DFT results

formula & case & theory & remark & result \\
\hline
H-covered Si(001)-2×1 & reaction GaCl3(g) + H* → GaCl2* + HCl(g) (exchange with a surface group; the two bonds swap partners) at a surface Si atom, 2.36 nm² cell & rev-vdW-DF2//r2SCAN+rVV10 & not checked against measurements & adsorption energy before reaction (negative if bound) -0.60 eV; overall reaction energy, from separated reactants to separated products 0.10 eV; E(adsorbed products) − E(separated reactants), before desorption -0.22 eV; product desorption energy 0.31 eV \\
Ge–H cleavage of Ge(GeH$_3$)(OH)$_2$-H by OH⁻ (germanium cluster model, aqueous) & 3 added explicit waters, c(etchant) = 1 mol/L, along the associative path & LC-ωPBE-D3(BJ)/SMD//B3LYP-D4 & this method missed its lab check & ΔG$_{RC}$ relative to isolated reactants (T = 25 °C) 20.1 kJ/mol; Gibbs energy of activation Δ‡G for TS1 measured from the isolated reactants (formation of the Ge-O bond, 25 °C) 42.2 kJ/mol; Gibbs free energy of the first intermediate (adduct) relative to the separated reactants at 25 °C 28.5 kJ/mol; relative free energy of TS2 at 25 °C (Ge-H cleavage, separated reactants taken as zero) 105.1 kJ/mol; ΔG(separated reactants → Int2) at 25 °C, with the bond cleaved and a new substituent on the central atom 90.5 kJ/mol; relative free energy of TS3 (2 H transfers, 25 °C, isolated reactants = 0) 98.2 kJ/mol \\
gaseous CF3OCHF2 & name: difluoromethyl trifluoromethyl ether & CCSD(T)//ωB97X-D3(BJ) & - & IE_v 13.89 eV \\
MgF2(110) & ligand transfer F* + Hhfac → hfac* + HF, which hands hfac to a top Mg atom (originally bonded to 5 F), 1.58 nm² cell & r2SCAN+rVV10 & this method missed its lab check on barriers; a lower path may exist; the products lie above the transition state; the saddle covers only part of the step & energy barrier from the start of the reaction path 0.47 eV; transition-state energy relative to the separated reactants -0.99 eV \\